| Compound | Symmetry | Theory | non-SOC r2SCAN band gap [eV] |
|---|---|---|---|
| Cs2 Po1 | Fm-3m | r2SCAN | 1.86 |